DFT results

Calculations on C18H14N4O2 (P-1) with r2SCAN+rVV10 shifted to the HSE06 gap yield a refractive index at long wavelengths of 1.86, an electronic permittivity of 3.46, a refractive index at 589 nm of 1.93, a birefringence at long wavelengths of 0.511, a birefringence at 589 nm of 0.597 and a Abbe number of 16.
Calculations on CsNa2NpO5 (Immm) with r2SCAN shifted to the HSE06 gap yield a refractive index at long wavelengths of 1.90, an electronic permittivity of 3.62, a refractive index at 589 nm of 1.96, a birefringence at long wavelengths of 0.051, a birefringence at 589 nm of 0.032 and a Abbe number of 19.